Calculated properties

* In4PAs2Sb in No. 6, uniaxial strain ∥ [010]: -1%: LDA energy relative to the unstrained structure 0.688 meV atom⁻¹, applied uniaxial stress (σ > 0 for tension) -0.767 GPa